Simulation summary

Task: estimate the B3LYP-D4/C-PCM with no outer waters result for [Ge(C6H5O)(OH)3(H2O)] in water (trigonal bipyramidal, singlet, ligand bound by 1 phenolic O; ligand, in any protonation state: phenolate).
Answer: O–H bond length for the most positively charged H 0.972 Å, zero-point energy 420.1 kJ mol⁻¹ and number of atoms directly bonded to the germanium atom 5

Q: What does DFT (r2SCAN) give for interstitial Ag in Ta2AlC in P63/mmc (remark: not checked against measurements)?
A: The Ag defect formation energy (reference: elemental bulk Ag) is 2.31 eV.

Q: What does TASK on r2SCAN geometries give for In2O3 (Ia-3) with Ce on 3.12% of the In sites (9.5×10²⁰ cm⁻³) (periodic array of neutral dopants, site beside 6 O, at the undoped r2SCAN lattice, site symmetry 2, no spin-orbit coupling) (remark: not checked against measurements; another form is close in energy, and other methods may prefer it; dopant states pin the Fermi level, so the carrier count is an estimate)?
A: The Fermi level position above the CBM is 0.581 eV.

Task: estimate the RPBE//rev-vdW-DF2 result for (CH3)2NNH2* → N(CH3)2* + NH2* on CO-precovered Ir(111) (7.8 CO/nm²) (in-plane cell area 1.03 nm²) (remark: the layer rearranges into a higher form than its reference, and a lower one may exist).
Answer: change in apparent activation energy relative to the clean surface, both measured from the gas phase 2.22 eV

Q: What does B2GP-PLYP-D3(BJ)//ωB97X-D3(BJ) give for the gas-phase dissociative ionization e⁻ + BMe2(CH2SiMe3) → BMe2 + CH2SiMe3⁺ (rearranged) + 2 e⁻ (remark: not checked against measurements)?
A: The 0 K thermochemical limit for the reaction is 10.89 eV.

Task: estimate the rev-vdW-DF2 result for the reaction Mo(acac)3(g) + 5/4 CH3CH2OH(g) → Mo(s) + 7/2 CH3CCC(CH3)O(g) + 15/4 H2O(g) (acac: acetylacetonate) (remark: this method missed its lab check, putting depositions too far uphill).
Answer: reaction energy (electronic) 8.49 eV, reaction Gibbs energy at 200 °C with all gaseous species at partial pressures of 1 bar 3.55 eV, reaction Gibbs energy at 300 °C with all gaseous species at partial pressures of 1 bar 2.59 eV and reaction Gibbs energy at 400 °C with all gaseous species at partial pressures of 1 bar 1.65 eV

Q: What does r2SCAN+rVV10 give for Ta_2 cluster on 1L-MoSe2 (lowest total energy among the structures sampled, no cluster-surface reaction) (remark: this method missed its lab check; rests on an intact structure that is metastable against reacting with the surface; the flat form isn't level)?
A: The Eb = [n E_adatom/slab − E_cluster/slab − (n − 1) E_slab]/n is 0.99 eV, the E_(N−1) + E1 − EN (adsorbed clusters and isolated adatom) is 1.99 eV, the E_f/atom, referenced to the bulk metal is 4.81 eV and the cohesive energy per atom of the adsorbed cluster, including its bonding to the surface, vs. free atoms (positive = bound) is 3.50 eV.

Q: What does DFT (r2SCAN) give for an O atom (bonded to 1 Ga and 3 Zn; 2.72 Å from the defect) at an O vacancy (charge 0; the missing O was bonded to 4 Zn; nearest metals Zn at 1.6 Å, Zn at 1.7 Å, Zn at 1.9 Å, Zn at 2.4 Å and Zn at 3.1 Å) in amorphous Ga-Zn oxide (Ga:Zn = 1:5) (remark: such values missed their lab check; a learned potential made the glass)?
A: The NQCC C_Q for ¹⁷O is -2.46 MHz and the quadrupolar asymmetry parameter ηQ is 0.70.

Task: estimate the DFT (r2SCAN) result for ruthenium volume diffusion in crystalline fcc rhodium (remark: this method missed its lab check; not relaxed in its magnetic state).
Answer: Ea (diffusion, incl. any defect formation) 3.91 eV

Q: What does PBEsol on HSE06 geometries give for a Zn dopant on a Zr site in monoclinic zirconium dioxide in P21/c (charge -1, spin 1/2, about C1 symmetry, nucleus: Zr with 7 O at 2.02 to 2.33 Å, 4.67 Å from the atom with the most spin) (remark: this charge is never the stable one)?
A: The ⁹¹Zr nuclear quadrupole coupling constant (NQCC) is -24.1 MHz and the net spin within the atom's Voronoi cell is 0.003 electrons.

Q: What does DFT (r2SCAN) give for an In atom (bonded to 5 O; to 6 O without the defect; 3.70 Å from the defect) at an O vacancy holding two H (charge +2; as one H on metal and a hydroxyl; the missing O was bonded to 1 In, 2 Ga and 1 Zn; nearest metals Ga at 1.7 Å, Zn at 2.0 Å, In at 2.2 Å, Ga at 2.9 Å and In at 3.8 Å) in amorphous mixed oxide of indium, gallium and zinc in the atomic proportions 2:1:1 (remark: not checked against measurements; a learned potential made the glass; without the cell's charged background, about 0.2 eV higher per unit of positive charge; with the core hole its sign may differ)?
A: The In 1s BE shift (initial state only) vs. mean In BE of the defect-free film is 0.35 eV and the ΔEB(In 1s, initial state) with respect to the same site in the defect-free cell is 0.18 eV.

Q: What does rev-vdW-DF2 give for the band of the wag of NH2 bonded to Ru and Si (mixed with the twist of NH2 bonded to Ru and Si; one mode per cell) at the reacting site after the step Ru(chd)(CO)3 → Ru(chd)(CO)2* + CO (chd = 1,3-cyclohexadiene) on β-Si3N4(0001) with 6.0 NH2 and 6.0 NH per nm² (1.5 nm² cell) (remark: such values missed their lab check in r2SCAN+rVV10; the product may have lower forms)?
A: The harmonic wavenumber is 947 cm-1.

Task: estimate the optB86b-vdW on r2SCAN geometries result for Pt diffusing by the vacancy mechanism in rhodium silicide (RhSi) in Pnma (Rh sublattice, paired with V_Rh, lattice parameters b < a < c, rich limits at the elemental references or the onset of spontaneous vacancy formation, other compounds not considered) (remark: the same calculation in r2SCAN missed its lab check; diffusion in real samples may be far faster).
Answer: Rh-rich activation energy for diffusion via equilibrium vacancies 5.41 eV and Si-rich activation energy for diffusion via equilibrium vacancies 3.84 eV

Task: estimate the r2SCAN on HSE06 geometries result for a Sc dopant on a Si site neighboring a C interstitial in 4H-silicon carbide (4H polytype, charge 0, spin 1/2, on the quasi-cubic site of Si, about Cs symmetry, nucleus: Si with 4 C at 1.83 to 1.95 Å, 4.6 Å from the atom with the most spin) (remark: the isotropic part lacks core polarization).
Answer: A_iso(²⁹Si) -16.0 MHz and ²⁹Si anisotropic hyperfine parameter b (with A∥ = a + 2b) -1.90 MHz

Q: What does LAK on r2SCAN geometries give for a Ga atom (neighbours O at 1.85, 1.94, 1.97, 1.99 and 2.04 Å; nearest metal Ga at 2.84 Å; 4.25 Å from the defect) at an O vacancy with one H 3.6 Å away (charge 0; as H on metal; the missing O was bonded to 3 In and 1 Ga; the metals nearest to the vacant site are Zn at 1.7 Å, Ga at 1.8 Å, In at 2.5 Å, Zn at 2.9 Å and Zn at 3.5 Å) in amorphous In-Ga-Zn oxide (In:Ga:Zn = 3:1:2) (remark: not checked against measurements; a learned potential made the glass; the isotropic part lacks core polarization; this form is never the stable one in HSE06)?
A: The a_iso for ⁶⁹Ga is 46.8 MHz, the gallium-69 principal hyperfine value of least magnitude is 44.9 MHz, the intermediate-magnitude ⁶⁹Ga A-tensor principal component is 45.2 MHz and the ⁶⁹Ga HFC tensor principal value of greatest magnitude is 50.5 MHz.

Q: What does r2SCAN+rVV10 on rescaled rev-vdW-DF2 geometries give for Ag in place of one Mo atom 4.6 Å below the Si-terminated hexagonal MoSi2(10-11) surface (remark: the same calculation in rev-vdW-DF2 missed its lab check on pure metals)?
A: The substitutional formation energy E_form (Ag supplied by solid silver, Mo removed to solid molybdenum) is 3.72 eV.

Q: What does optB88-vdW//rev-vdW-DF2 give for the reaction SiCl4* → SiCl3* + Cl* on Co/Si-terminated CoSi(100) precovered with 2.6 acac per nm² (1.56 nm² cell, acac: acetylacetonate) (remark: the same calculation in rev-vdW-DF2 missed its lab check on clean surfaces' barriers; it binds differently on the clean surface; the clean surface's cell may differ in width)?
A: The change in apparent activation energy relative to the clean surface, both measured from the gas phase is 0.93 eV.

Task: estimate the LAK on r2SCAN geometries result for 4H-SiC (P63mc) with O on 1.56% of the C sites (7.6×10²⁰ cm⁻³) (periodic array of neutral dopants, site beside 4 Si (quasi-cubic), at the undoped r2SCAN lattice, site symmetry m, no spin-orbit coupling) (remark: not checked against measurements; another form is close in energy, and other methods may prefer it).
Answer: computed VBM-referenced mean energy of the in-gap impurity band (IB) 1.12 eV, computed E_min − E_VBM for the impurity band in the gap 0.97 eV, computed upper edge of the in-gap impurity band relative to the VBM 1.19 eV, filling fraction of the dopant-induced band in the gap 100 %, in-gap IB weight on O 18 % and proportion of the impurity-induced gap states on the oxygen atom's nearest neighbours 38 %

Task: estimate the DFT (PBEsol) result for an α-In2Se3-type monolayer of AlInTe3 (Te-Al-Te-In-Te from the bottom) (the polar form is the one with its fourfold metal below, in the reversed form with its fourfold metal above, on the polar form's lattice) (remark: not checked against measurements).
Answer: valence band edge referenced to the upper vacuum level -4.695 eV and EC − E_vac,top -3.726 eV

Task: estimate the DFT (r2SCAN) result for Hf at an W site in a-Ru46W28N26 (arithmetic mean over sites) (remark: a learned potential made the glass).
Answer: net atomic charge of Hf from Bader analysis 1.93 e, atoms-in-molecules (AIM) volume of Hf 11.6 Å3, m_Hf 0 Bohr magnetons and shortest interatomic distance from Hf 2.09 Å

Q: What does HSE06-D3(BJ)//r2SCAN+rVV10 give for the etch step (*Si)SiF3 + Br(g) → *Si• + SiBrF3(g) (Br• breaking the last Si-Si back bond; once the site has reacted with 2 F2) on Si(100)-(2×1), with one F on each dimer atom (1.18 nm² cell) (remark: not checked against measurements; its electronic state is in doubt; without the halogen atom's spin-orbit coupling)?
A: The ΔE_rxn (separated reactants → adsorbed products, before desorption) is -2.19 eV.

Task: estimate the r2SCAN+rVV10 result for B-doped anatase TiO2 (3 B substituting for Ti and 1 interstitial B per 12 formula units) (relaxed to zero stress, lowest-energy configuration sampled, SG P1) (remark: not checked against measurements).
Answer: mean titanium–ligand distance 1.916 Å, minimum bond length around Ti 1.758 Å, Ti-site ECoN 5.3, largest deviation of Ti from its ideal lattice site 0.60 Å, mean boron–ligand distance 1.391 Å and minimum bond length around B 1.353 Å

Q: What does ωB97M-V/SMD//B3LYP-D4 give for the Si–O cleavage reaction Si(OSiH3)(CH3)2–OSiH3 + HF + H3PO4 in water (cluster model of low-k OSG) (explicit solvation by 3 extra waters, 1 molar etchant in preassociated form, associative channel) (remark: this method missed its lab check)?
A: The contribution of the gas-phase electronic energy to Δ‡G at T = 25 °C is -22.3 kJ mol⁻¹, the continuum solvation component of the Gibbs free energy barrier at 25 °C is 35.4 kJ mol⁻¹, the zero-point correction to the Gibbs free energy barrier at 25 °C is 10.7 kJ mol⁻¹, the thermal enthalpy term in the activation free energy at 25 °C is -2.1 kJ mol⁻¹ and the −TΔS‡ at 25 °C is 62.0 kJ mol⁻¹.

Q: What does HSE06-D3(BJ)//r2SCAN+rVV10 with a ωB97M-V cluster correction give for the etch step H(g) → H (on the site's own Si), with the surface's Si-C parted (the first reaction of H• near the Si-O back bond of (*CH2)2(*O)SiF; CH2 in place of two of the site's O neighbours) on α-cristobalite SiO2(101) at a single-silanol coverage of 4.9 groups/nm² (simulation cell of 1.63 nm²) (remark: r2SCAN+rVV10 missed its lab check on barriers; another bond may react more easily; semilocal DFT tends to lower or remove radicals' barriers)?
A: The Ea (from the adsorbed state) is 0.91 eV, the ETS (relative to separated reactants) is 0.88 eV and the backward activation energy Ea,b is 0.67 eV.

Q: What does DFT (r2SCAN) give for near-interface V_O for SiO2 on the polar c-plane faces of 4H-SiC (1.2 Å into the amorphous SiO2 from interface 2, the C face, (000-1), of 4H-SiC against SiO2, total charge 0, reaction: among the atoms of Si-Si + H2, a step that breaks H-H and forms Si-H and Si-H) (remark: one path at one site in one model; not checked against measurements)?
A: The reaction energy is -2.01 eV.

Q: What does HSE06 on r2SCAN geometries give for an H atom (of a hydroxyl; nearest O at 0.976 and 1.99 Å; its O has Ga at 1.92 Å (which has 5 O), Ga at 1.96 Å (3 O)) at interstitial H (charge -1; as a hydroxyl; nearest metals Ga at 2.4 Å, Ga at 2.5 Å, Ga at 2.7 Å, Ga at 2.9 Å and Ga at 3.2 Å) in amorphous Ga2O3 (a-Ga2O3) (remark: such values missed their lab check, which had only other elements; a learned potential made the glass; metals trap two of the electrons; includes a lasting rearrangement of the glass)?
A: The ²H C_Q is 0.265 MHz and the quadrupolar asymmetry parameter ηQ is 0.05.

Task: estimate the optB86b-vdW on r2SCAN geometries result for Re diffusing by the vacancy mechanism in niobium monocarbide (NbC) in Fm-3m (substituting for Nb, as a complex with a vacant Nb site) (remark: not checked against measurements).
Answer: solute–vacancy binding enthalpy at 0 K (positive when the pair is bound) 0.29 eV

Task: estimate the HSE06-D3(BJ) on r2SCAN+rVV10 geometries result for one Ar atom on free-standing graphene with a 16-atom hole (four rings, fused as in pyrene) whose 10 rim atoms are replaced by O (remark: r2SCAN+rVV10 missed its lab check on the few such cases measured).
Answer: physical adsorption energy (negative = energetically favorable) -0.080 eV

Task: estimate the r2SCAN-D4//rev-vdW-DF2 result for gaseous Ti2(OiPr)6Cl2 in the saturated vapor over solid Ti2(OiPr)6Cl2 (molecular crystal, space group P43212, 4 formula units per primitive cell) (remark: the same calculation in rev-vdW-DF2 missed its lab check on differences between like compounds; melting and decomposition are ignored; this method overstates metal-organics' vapor pressures, on average over tenfold; a very soft mode may overstate the entropy and pressure).
Answer: amount fraction at the temperature at which the equilibrium vapour pressure is 1 Torr 0.00015

Task: estimate the DFT (r2SCAN) result for a Ga atom (bonded to 4 O; 3.12 Å from the defect) at an O vacancy holding one H (charge -1; as H on metal; the missing O was bonded to 2 In and 1 Ga; nearest metals In at 1.6 Å, Ga at 1.8 Å, In at 2.5 Å, Ga at 3.1 Å and Ga at 3.3 Å) in amorphous InGaO_x (In/Ga = 1/2) (remark: not checked against measurements; a learned potential made the glass; metals trap two of the electrons, and in HSE06 such forms are almost never as stable as charge +1; without the cell's charged background, about 0.2 eV higher per unit of positive charge; with the core hole its sign may differ).
Answer: Ga 1s BE shift (initial state only) vs. mean Ga BE of the defect-free film -0.12 eV and ΔEB(Ga 1s, initial state) with respect to the same site in the defect-free cell 0.03 eV

Task: estimate the CCSD(T)//ωB97X-D3(BJ) result for the gas-phase dissociative ionization e⁻ + SnH3(NEt2) → SnH2(NEt2) + H⁺ + 2 e⁻ (remark: not checked against measurements).
Answer: 0 K thermochemical limit for the reaction 16.64 eV

Q: What does HSE06 on r2SCAN geometries give for an O atom (bonded to 2 In and 1 Zn; 3.20 Å from the defect) at interstitial H (charge +1; as a hydroxyl; nearest metals Ga at 2.3 Å, Ga at 2.6 Å, In at 2.8 Å, Zn at 2.9 Å and In at 3.0 Å) in a-InGaZnO4 obtained at a quenching rate of 3 K ps⁻¹ (remark: such values missed their lab check; a learned potential made the glass; includes a lasting rearrangement of the glass)?
A: The NQCC C_Q for ¹⁷O is 5.43 MHz.